DFT results

* amorphous InGaZnO4, Ga atom (bonded to 5 O; 3.00 Å from the defect) at interstitial H (charge -1; as H on metal; nearest metals Zn at 1.7 Å, In at 2.1 Å, Zn at 2.9 Å, Ga at 3.0 Å and In at 3.2 Å): LAK on r²SCAN geometries (remark: such values missed their lab check; a learned potential made the glass; usually not the lowest form at this charge; includes a lasting rearrangement of the glass) ⁷¹Ga quadrupolar coupling constant C_Q 7.8 MHz